formula; symmetry; system; theory; remark; result
F-decorated O vacancy near the interface of amorphous HfO2 on amorphous InGa3Zn2O8; -; 1.4 Å into the amorphous InGa3Zn2O8 from interface 1; HISS; "one site in one model; includes a wider rearrangement of the stack; not checked against measurements"; "energy gain on capture of a free F atom (positive if bound) without change of the charge state +1 5.85 eV; binding energy Eb referenced to an isolated F atom, positive for a bound state, for the Fermi level at the conduction band minimum of amorphous InGa3Zn2O8 4.48 eV"
gaseous Si(NH2)(NMe2)2; -; name: amidobis(dimethylamido)silicon; ωB97M-V//ωB97X-D3(BJ); -; "cation relaxation energy (E_relaxed − E_neutral geometry) -1.37 eV; ΔE for anion relaxation from the neutral equilibrium structure -0.86 eV"
copper; Fm-3m; (111) cleavage through a layer of substitutional Sn on Cu sites, 4.52 Sn per nm² or 1 per 4 primitive cells of the plane, neutral cell, cut between atomic planes 2.06 Å apart; r²SCAN; not checked against measurements; relaxed W_sep (total for the two surfaces) 1.967 J/m²
single P adatom on clean TiN(100); -; -; rev-vdW-DF2; not checked against measurements; Eb of the adatom relative to the free atom (negative = bound) -3.747 eV